Simulation summary

According to r2SCAN+D3(BJ)-ATM, a neutral Ti monovacancy in Al4Pt2TaTi (space group Pmm2, #25) (vs. pure elements, 32 atoms/cell) (remark: doubtful: it includes the strain energy of another functional's geometry) has an energy of formation of 1.5 eV.
According to PET-OMat-S (machine-learned potential), a neutral Mo vacancy in HfMo2 (space group Fd-3m) (24-atom cell, Hf-rich) has an energy of formation of 2.7 eV.
According to AM05, a neutral Al-on-Ga antisite in Al5GaN6 (space group P3m1, #156) (vs. pure elements, 48 atoms/cell) (remark: doubtful: it includes the strain energy of another functional's geometry) has an energy of formation of -1.7 eV.
At the r²SCAN level, a neutral native Sr interstitial in Pd4Sb4Sr3 (space group Pmmm, #47) (vs. pure elements, 33 atoms/cell) shows an energy of formation of 1.0 eV.
According to HSE06, a neutral Cd vacancy (site 2 of 3) in Cd5Se3Te2 (space group I-4m2) (30-atom cell, from the pure elements) (remark: doubtful: it includes the strain energy of another functional's geometry) has an energy of formation of 4.1 eV.
At the HSE06 level, a neutral H interstitial in TlGeSbBr6 (space group P312) (27-atom cell, from the pure elements) (remark: doubtful: it includes the strain energy of another functional's geometry) shows an energy of formation of 2.3 eV.
At the PBEsol level, neutral Ne at an interstitial site in BaO6OsTe (space group P312, #149) (vs. pure elements, 27 atoms/cell) shows an energy of formation of 0.7 eV.
According to r²SCAN, a neutral Mg interstitial in Mg6NiO8 (space group Fm-3m) (30-atom cell, from the pure elements) (remark: doubtful) has an energy of formation of -4.6 eV.
According to PBEsol, a neutral In-on-P antisite (next to 4 In) in AlAs5In6P2 (space group Cm, #8) (vs. pure elements, 42 atoms/cell) has an energy of formation of 2.3 eV.
At the PBEsol level, a neutral Al-on-P antisite (site 3 of 7) in Al2Ga6NP7 (space group Pm, #6) (vs. pure elements, 32 atoms/cell) shows an energy of formation of 3.1 eV.
According to MS1, a neutral native Ru interstitial in RuSb2Y6 (space group P-62m, #189) (vs. pure elements, 27 atoms/cell) (remark: doubtful: it includes the strain energy of another functional's geometry) has an energy of formation of 0.5 eV.
At the HSE06 level, neutral H at an interstitial site in nordenskiöldine (B2CaO6Sn) (vs. pure elements, 40 atoms/cell) (remark: doubtful: it includes the strain energy of another functional's geometry) shows an energy of formation of 2.1 eV.
According to HSE06, neutral N at an interstitial site in AsNiSb (space group Pmn21, #31) (vs. pure elements, 24 atoms/cell) (remark: doubtful: it includes the strain energy of another functional's geometry) has an energy of formation of 2.8 eV.
According to PET-MAD-S 1.6 (machine-learned potential), a neutral Tl monovacancy (6-fold site) in ISe2Tl5 (space group I4/mcm, #140) (vs. pure elements, 32 atoms/cell) has an energy of formation of 0.9 eV.
At the r²SCAN level, a neutral Si monovacancy (next to 5 Nb, 3 Si and 2 Ta) in Nb4Si5Ta2 (space group C2/c, #15) (vs. pure elements, 44 atoms/cell) shows an energy of formation of 2.3 eV.
At the r²SCAN level, a neutral Ba monovacancy in Ba2CdF2Se2 (space group P-4m2, #115) (vs. pure elements, 28 atoms/cell) shows an energy of formation of 7.8 eV.
According to HSE06, neutral C at an interstitial site in Al4Au8Y (space group C2/m, #12) (vs. pure elements, 26 atoms/cell) (remark: doubtful: it includes the strain energy of another functional's geometry) has an energy of formation of 3.2 eV.
At the LDA level, a neutral Mg monovacancy (5-fold site) in magnesium boron nitride (Mg3BN3) (space group P4/mmm, #123) (vs. pure elements, 56 atoms/cell) (remark: doubtful: it includes the strain energy of another functional's geometry) shows an energy of formation of 3.5 eV.
At the r²SCAN level, a neutral Si monovacancy (site 3 of 3) in C5NbSi3W (space group P3m1, #156) (vs. pure elements, 40 atoms/cell) shows an energy of formation of 5.9 eV.
According to r2SCAN+rVV10, a neutral In-on-Al antisite (site 2 of 2) in Al2In3N8Sc3 (space group P3m1, #156) (vs. pure elements, 32 atoms/cell) has an energy of formation of 3.2 eV.
According to optB88-vdW, a neutral Sc monovacancy (next to 3 As and 3 Te) in As3SSc8Te4 (space group R-3m, #166) (vs. pure elements, 32 atoms/cell) (remark: doubtful: it includes the strain energy of another functional's geometry) has an energy of formation of 2.0 eV.
At the MACE-MPA-0 (machine-learned potential) level, a neutral Ba monovacancy (site 2 of 2) in Ba3BiO9Sn2 (space group P-3m1, #164) (vs. pure elements, 30 atoms/cell) shows an energy of formation of 7.5 eV.
At the r²SCAN level, a neutral Si monovacancy in Ag2CdSeSiTe3 (space group Cm, #8) (vs. pure elements, 32 atoms/cell) shows an energy of formation of 2.6 eV.
At the HSE06 level, a neutral Sc monovacancy in AgPdSc (space group Cmcm, #63) (vs. pure elements, 36 atoms/cell) (remark: doubtful: it includes the strain energy of another functional's geometry) shows an energy of formation of 2.7 eV.